First-principles data

Crystal, Space group, Method, D_calc [g/cm^3], E_hull (compound itself excluded from the hull) [meV per atom], Cohesive energy per atom [eV atom⁻¹], Density of states at the Fermi level [per eV per atom]
Ba2Tl3Ga, #10, r2SCAN, 8.19, 38, 2.69, 0.23